Simulation summary

gaseous Zr(OMe)4(PH3)⁻, doublet, anion of: tetramethoxo(phosphine)zirconium by ωB97X-D3(BJ) (remark: the ion is at best metastable) => widest O–Zr–P angle 142 deg